substitutional Sn on the Ga site near the a-SiO₂/a-InGaZnO₄ interface, model 2, distance to interface 1 = 3.5 Å, in a-InGaZnO₄, O coordination number 4 by r2SCAN meta-GGA (remark: one site in one model; shallow levels aren't counted) -> stable charge across the gap of amorphous InGaZnO4 1 e